C14H12CuN6NiO2 (C2/c, No. 15)
functional: r2SCAN+rVV10
Cu 3d electron count per atom (filled states): 9.2
mean energy of the filled copper 3d states measured from the valence band edge: -2.27 eV
Ni 3d electron count per atom (filled states): 8.6
mean energy of the filled nickel 3d states measured from the valence band edge: -1.61 eV
C 2p electron count per atom (filled states): 2.7
mean energy of the filled carbon 2p states measured from the valence band edge: -4.80 eV

potassium gallium telluride (KGaTe2) (C2/c, No. 15)
functional: HSE06
computed direct band gap: 2.12 eV
computed band gap with SOC: 1.90 eV
computed Eg^dir (with SOC): 1.90 eV

magnesium cobalt ruthenium oxide (MgCoRuO6) (P-31c, No. 163)
functional: r2SCAN+U
Co 3d PDOS at EF (states/eV/Co atom): 0.24
Ru 4d PDOS at EF (states/eV/Ru atom): 0.77
O 2p PDOS at EF (states/eV/O atom): 0.22

intermetallic V12PtAl3 (Pmmm, No. 47)
functional: r²SCAN
highest spin moment in any atom-centred sphere: 0.75 μB

cesium lanthanum neptunium sulfide (Cs4La3NpS8) (R-3m, No. 166)
functional: r2SCAN+rVV10
mean atoms-in-molecules (AIM) basin volume for Cs: 37.4 Å3
mean atoms-in-molecules (AIM) basin volume for La: 21.6 Å3
mean atoms-in-molecules (AIM) basin volume for Np: 21.9 Å3
mean atoms-in-molecules (AIM) basin volume for S: 34.1 Å3

intermetallic ScMnNi (Imma, No. 74)
functional: r²SCAN
color coordinate L*: 79
a* value: 2
b*: 4
C*: 4

barium zinc germanide (Ba4Zn3Ge5) (P-6m2, No. 187)
functional: r²SCAN
cell volume per atom: 27.8 A^3/atom

GeS2V (P63/mmc, No. 194)
functional: r²SCAN
reflectance at 450 nm: 55 %
reflectance at 550 nm: 54 %
reflectance at 633 nm: 47 %
reflectance at 650 nm: 48 %

Pb2P2Se6 (P21/c)
functional: r2SCAN+rVV10
G-modulus: 15.7 GPa
Young's modulus: 41.2 GPa
Poisson ratio: 0.31
density: 6.06 g/cc
hydrostatic bulk modulus: 35.8 GPa
Ranganathan–Ostoja-Starzewski anisotropy index: 0.71
experimental value: density 6.13 g/cm³ (monoclinic, X-ray)

Rb3Ag2NiCl8 (P-3m1)
functional: r2SCAN+U+rVV10
Rb 4p electron count per atom (filled states): 6.0
Rb 4p-band center vs. EF (occupied states): -9.29 eV
Ag 4d electron count per atom (filled states): 9.7
Ag 4d-band center vs. EF (occupied states): -2.43 eV
Ni 3d electron count per atom (filled states): 8.3
Ni 3d-band center vs. EF (occupied states): -3.69 eV

YRh2Al3 (P6/mmm)
functional: r²SCAN
ε1 at 633 nm: -3.3
Im(ε) at 633 nm: 7.8

Sc4GaS2 (Cmcm)
functional: r²SCAN
color coordinate L*: 74
a* value: 1
b*: 7
C*: 7

calcium rhodium platinum germanide (Ca3Rh2Pt2Ge4) (Immm, No. 71)
functional: r²SCAN
unscreened free-electron (Drude) plasma energy: 3.16 eV
unscreened plasma energy (minimum over polarisation directions): 2.43 eV
position of the lowest plasmon resonance: 15.16 eV
plasmonic FOM (−Re ε/Im ε) at 633 nm: 0.24
solar absorptivity of the opaque material: 44 %
VLT (10 nm film): 33 %

lithium cobalt silver hydride (Li2CoAgH6) (P-3m1, No. 164)
functional: r²SCAN
mn* parallel to the (001) plane: 0.56 mₑ
effective electron mass in the c direction: 0.63 mₑ

AgCl2O6S2 (P-1, No. 2)
functional: r2SCAN+rVV10
E_hull: 38 meV/atom
atomisation energy per atom: 3.61 eV/atom
density: 2.69 g/cc

Y2GeCl2 (P-3m1)
functional: r2SCAN+rVV10
elastic constant C11: 93.1 GPa
elastic constant C12: 25.6 GPa
elastic constant C13: 16.2 GPa
elastic constant C33: 31.5 GPa
elastic constant C44: 13.9 GPa
elastic constant C14: 0.1 GPa

YCu10Zn2 (Fmmm)
functional: r²SCAN
E_form: -0.11 eV/atom

intermetallic FeCo2Rh9 (P4/mmm, No. 123)
functional: r²SCAN
E_form: -0.02 eV/atom

Sr5Ta4O15 (P-3m1)
functional: r²SCAN
G-modulus: 63.0 GPa
Young's modulus: 164 GPa
Poisson ratio: 0.30
density: 7.27 g/cc
hydrostatic bulk modulus: 136 GPa
Ranganathan–Ostoja-Starzewski anisotropy index: 0.69

nickel rhodium tantalum oxide (NiRhTaO6) (P42nm, No. 102)
functional: HSE06
computed direct band gap: 1.16 eV

intermetallic Mg6PtAg (R-3m, No. 166)
functional: r²SCAN
Pt 5d PDOS at EF (states/eV/Pt atom): 0.14
Ag 4d PDOS at EF (states/eV/Ag atom): 0.021

intermetallic Ag4Au3 (C2/m, No. 12)
functional: r²SCAN
DOS at EF with SOC: 0.25 per eV per atom

NOTi2 (P4/mmm, No. 123)
functional: r²SCAN
intraband plasma frequency: 6.53 eV
rms band velocity at the Fermi level: 5.49 ×10⁵ m/s
ρ0λ product: 6.62 ×10⁻¹⁶ Ω m²
smallest intraband plasma frequency: 6.37 eV
maximum plasma frequency: 6.61 eV
resistivity scaling figure of merit ρλ for the best axis: 6.54 ×10⁻¹⁶ Ω m²

intermetallic Mg2Cu3In (P63/mmc, No. 194)
functional: r²SCAN
ρλ along the worst axis: 18.0 ×10⁻¹⁶ Ω m²